Task: estimate the ωB97X-D3(BJ) result for the gas-phase insertion MoI4 + SiCl2 → Mo(SiCl2I)I3 (remark: the bond is only partly broken in the product).
Answer: d(Mo–I) of the broken bond in the product 2.91 Å, Mayer bond index for the cleaved Mo-I bond in the product 0.54, new Mo–Si bond length in the product 2.39 Å, Mayer bond order (MBO) of the newly formed Mo–Si bond in the product 1.02, new Si–I bond length in the product 2.47 Å and Mayer bond order (MBO) of the newly formed Si–I bond in the product 0.92